- K6Po2O (P-3m1): r²SCAN+rVV10 E above hull 0.0 meV/atom, cohesive energy (E$_{coh}$) 2.63 eV atom⁻¹, mass density 3.68 g/cm3, formation energy with SOC -1.104 eV atom⁻¹
- Co$_4$Zr$_4$Si$_7$ (I4/mmm, No. 139): r2SCAN real part of the relative permittivity at 633 nm 4.9, optical dielectric constant (imaginary part, 633 nm) 16
- AlK$_3$As$_2$ (P-1, No. 2): r²SCAN+rVV10 Pugh's ratio B/G 2.05, longitudinal sound velocity 3.51 km s⁻¹, speed of sound (transverse waves) 1.91 km s⁻¹, mean sound speed 2.13 km s⁻¹, Debye temp. 202 K, minimum lattice thermal conductivity 0.41 W/m-K
- B2CS (I-42d): GW (G0W0@r²SCAN) computed band gap E$_g$ 2.50 eV
- Ga$_8$Zn$_2$Cu (C2/m, No. 12): r2SCAN density of states at the Fermi level 0.26 per eV per atom
- AuPt$_9$Ti$_2$ (P4/mmm, No. 123): r2SCAN formation enthalpy -0.65 eV atom⁻¹
- Bi2ZnZrO6 (R3): r2SCAN (remark: elastically unstable) C11 165 GPa, C12 100 GPa, C13 32.0 GPa, C33 113 GPa, C44 18.0 GPa, C14 30.0 GPa
- Fe$_4$VTa (F-43m, No. 216): r2SCAN ħω_p 3.12 eV, square root of the mean-square Fermi velocity 2.31 ×10⁵ m/s, product of electrical resistivity ρ and carrier mean free path λ 13.7 ×10⁻¹⁶ Ω m², current spin polarisation P 43 %
- BiTl$_3$Te (P2$_1$/m, No. 11): r²SCAN+rVV10 density of states at the Fermi level 0.061 per eV per atom
- AlGa$_4$Ni$_5$ (P4/mmm, No. 123): r2SCAN position of the reflectivity dip 630 nm, dip reflectance 36 %
- W$_5$NbTa$_6$ (Immm, No. 71): r2SCAN unscreened Drude plasma frequency ħω_p 7.11 eV, lowest unscreened intraband plasma energy over electric-field directions 6.78 eV, first (lowest) plasmon energy 23.77 eV, −ε′/ε″ (633 nm) 0.19, solar absorptance of an opaque sample 35 %, visible transmittance T$_{vis}$ at a film thickness of 10 nm 28 %
- TcTlLiBr$_6$ (P-31c, No. 163): r²SCAN+rVV10 n(Tl 6s) per atom summed over filled states 1.9, occupied Tl 6s band center relative to the valence band maximum -3.59 eV, n(Tl 6p) per atom summed over filled states 0.8, n(Tc 4d) per atom summed over filled states 5.3, occupied Tc 4d band center relative to the valence band maximum -3.05 eV, n(Br 4p) per atom summed over filled states 5.4
- LaNbVO6 (C2): HSE06 maximum absolute site-projected moment within V spheres 0.78 Bohr magnetons
- CrBiGeO$_5$ (P-1, No. 2): r²SCAN+U volume dependence of the magnetic moment, ∂ln m/∂ln V 0.09, bulk modulus under hydrostatic loading 109 GPa
- HgAg$_4$Ge$_2$S$_7$ (Cc, No. 9): r2SCAN n(Ge 4p) per atom summed over filled states 2.2, n(S 3p) per atom summed over filled states 4.7, occupied S 3p band center relative to the valence band maximum -3.09 eV
- GaRh$_2$Sc$_6$ (Immm, No. 71): r2SCAN imaginary dielectric function ε$_2$ (interband only) at 3 eV 12, imaginary dielectric function ε$_2$ (interband only) at 5 eV 8.3